In2AlPSb2 (P3m1) was studied in DFT-PBEsol, where its volume per atom equals 29.6 Å³/atom. Al4PAs2Sb (Pmm2) (+2% biaxial strain in the (001) plane) was studied in GFN1-xTB (tight binding), where its energy difference ΔE with respect to the unstrained lattice equals 4.184 meV per atom and its avg. in-plane stress (+ = tension) equals 1.451 GPa.